{"compound": "Sc2Cu3Ag", "space_group": "P4mm", "method": "r2SCAN meta-GGA", "formation energy [eV per atom]": -0.24}
{"compound": "tetragonal VZn2Al", "space_group": "P4/mmm, #123", "method": "r2SCAN meta-GGA", "formation energy [eV per atom]": -0.20}
{"compound": "Mo2CoNi", "space_group": "Pmm2", "method": "r2SCAN meta-GGA", "formation energy [eV per atom]": 0.08}
{"compound": "tetragonal Ca5AuSi2", "space_group": "I4/mcm, #140", "method": "r2SCAN meta-GGA", "formation energy [eV per atom]": -0.59}
{"compound": "trigonal CaPdUO6", "space_group": "P-31c, #163", "method": "r2SCAN meta-GGA", "formation energy [eV per atom]": -2.39}
{"compound": "orthorhombic GdThPd2", "space_group": "Amm2, #38", "method": "r2SCAN meta-GGA", "formation energy [eV per atom]": -0.82}
{"compound": "cubic MgNiRuGe", "space_group": "F-43m, #216", "method": "r2SCAN meta-GGA", "formation energy [eV per atom]": -0.21}
{"compound": "Mn2P2O7", "space_group": "P21/c", "method": "r²SCAN+U", "formation energy [eV per atom]": -2.46}
{"compound": "monoclinic CeZrN2Te", "space_group": "P2_1/m, #11", "method": "r2SCAN meta-GGA", "formation energy [eV per atom]": -1.73}
{"compound": "CaPt(PO4)2", "space_group": "P-3", "method": "r2SCAN meta-GGA", "formation energy [eV per atom]": -2.13}
{"compound": "tetragonal TiNbGa6", "space_group": "P4/mmm, #123", "method": "r2SCAN meta-GGA", "formation energy [eV per atom]": -0.38}
{"compound": "tetragonal MgCuIn2", "space_group": "P4mm, #99", "method": "r2SCAN meta-GGA", "formation energy [eV per atom]": 0.00}
{"compound": "tetragonal BaCa3Zn2", "space_group": "P4mm, #99", "method": "r2SCAN meta-GGA", "formation energy [eV per atom]": -0.15}
{"compound": "orthorhombic FrGdGeS4", "space_group": "P2_12_12_1, #19", "method": "r²SCAN+rVV10", "formation energy [eV per atom]": -1.48}
{"compound": "hexagonal Rb3AuO", "space_group": "P6_3/mmc, #194", "method": "r²SCAN+rVV10", "formation energy [eV per atom]": -0.76}
{"compound": "tetragonal ZrAu2Al2", "space_group": "P4/nmm, #129", "method": "r2SCAN meta-GGA", "formation energy [eV per atom]": -0.55}
{"compound": "monoclinic TiPt", "space_group": "P2_1/m, #11", "method": "r2SCAN meta-GGA", "formation energy [eV per atom]": -1.01}
{"compound": "orthorhombic CaMg2Ti2O7", "space_group": "Cmc2_1, #36", "method": "r2SCAN meta-GGA", "formation energy [eV per atom]": -3.23}
{"compound": "monoclinic Fe3RhAs8", "space_group": "P2/m, #10", "method": "r2SCAN meta-GGA", "formation energy [eV per atom]": -0.23}
{"compound": "tetragonal FePtCu2", "space_group": "I4/mmm, #139", "method": "r2SCAN meta-GGA", "formation energy [eV per atom]": -0.12}
{"compound": "tetragonal La4YAu5", "space_group": "P4/mmm, #123", "method": "r2SCAN meta-GGA", "formation energy [eV per atom]": -0.85}
{"compound": "Sc3Mg3IrGe2", "space_group": "P-62m", "method": "r2SCAN meta-GGA", "formation energy [eV per atom]": -0.70}
{"compound": "hexagonal CaZr3N4", "space_group": "P6_3/mmc, #194", "method": "r2SCAN meta-GGA", "formation energy [eV per atom]": -1.85}
{"compound": "trigonal TlCrIrO6", "space_group": "P312, #149", "method": "r2SCAN meta-GGA", "formation energy [eV per atom]": -1.22}
{"compound": "Te2Se", "space_group": "Pnnm", "method": "r²SCAN+rVV10", "formation energy [eV per atom]": 0.09}
{"compound": "tetragonal CuAg2Au", "space_group": "I4/mmm, #139", "method": "r2SCAN meta-GGA", "formation energy [eV per atom]": -0.03}
{"compound": "orthorhombic TiMo2", "space_group": "Fmmm, #69", "method": "r2SCAN meta-GGA", "formation energy [eV per atom]": -0.06}
{"compound": "trigonal PbBiInCl6", "space_group": "P-31c, #163", "method": "r²SCAN+rVV10", "formation energy [eV per atom]": -1.21}
{"compound": "orthorhombic CuF2", "space_group": "Cmmm, #65", "method": "r²SCAN+U", "formation energy [eV per atom]": -1.77, "experimental value": "CuF2 (P21/c): formation enthalpy = -542.7 kJ/mol (298 K)"}
{"compound": "tetragonal TiFeCo2", "space_group": "P4/mmm, #123", "method": "r2SCAN meta-GGA", "formation energy [eV per atom]": -0.26}
{"compound": "cubic Rb6MnCl8", "space_group": "Fm-3m, #225", "method": "r²SCAN+U+rVV10", "formation energy [eV per atom]": -2.10}
{"compound": "Np3P4", "space_group": "I-43d", "method": "r2SCAN meta-GGA", "formation energy [eV per atom]": -1.24}